Calculated properties

At the r2SCAN level, Ca3Cu2Al7 (R-3m, rhombohedral) shows a bulk modulus of 72 GPa. According to r2SCAN, RbScO2 (R-3m, rhombohedral) has a bulk modulus of 106 GPa. At the r2SCAN level, zinc cadmium selenocyanate (I-4, tetragonal) shows a bulk modulus of 10 GPa. According to r2SCAN, PuO(AsO4) (C2/c, monoclinic) has a bulk modulus of 42 GPa. At the r2SCAN level, BaAu2Zn5 (Immm, orthorhombic) shows a bulk modulus of 65 GPa. At the r2SCAN level, Zr5Sn3B (P63/mcm, hexagonal) shows a bulk modulus of 116 GPa. At the r2SCAN level, TmBi2O4Cl (P4/mmm, tetragonal) shows a bulk modulus of 80 GPa. At the r²SCAN+rVV10 level, C12H24N2O2 (P21/c, monoclinic) shows a bulk modulus of 15 GPa. According to r²SCAN+U+rVV10, VSe2F5 (P-1, triclinic) has a bulk modulus of 36 GPa. According to r²SCAN+U, Mg3V5O4(BO3)4 (P1) has a bulk modulus of 159 GPa. According to r2SCAN, CaCu4As2 (R-3m, rhombohedral) has a bulk modulus of 90 GPa. According to r2SCAN, La4TiO4Se4 (C2/m, monoclinic) has a bulk modulus of 70 GPa. According to r2SCAN, PdAu4Sn (C2/m, monoclinic) has a bulk modulus of 136 GPa. At the r2SCAN level, promethium(III) oxide (Ia-3, cubic) shows a bulk modulus of 137 GPa. According to r2SCAN, NiRhB (C2/m, monoclinic) has a bulk modulus of 258 GPa. At the r2SCAN level, Ni4CuAl5 (P4/mmm, tetragonal) shows a bulk modulus of 168 GPa. At the r2SCAN level, Ba2PbF8 (Cm) shows a bulk modulus of 47 GPa. At the r2SCAN level, Cu2AsS3 (Cc, monoclinic) shows a bulk modulus of 57 GPa. According to r2SCAN, NdPtAl (Pnma, orthorhombic) has a bulk modulus of 109 GPa. According to r2SCAN, NiAs-type TiAs (P63/mmc) has a bulk modulus of 125 GPa. At the r2SCAN level, strontium metaniobate (Pbam, orthorhombic) shows a bulk modulus of 127 GPa. According to r2SCAN, ZrMnPt6 (P4/mmm) has a bulk modulus of 231 GPa. According to r²SCAN+rVV10, La6PtSe3S2 (C2/m, monoclinic) has a bulk modulus of 76 GPa. According to r2SCAN, tristrontium silicate (P4/ncc, tetragonal) has a bulk modulus of 63 GPa.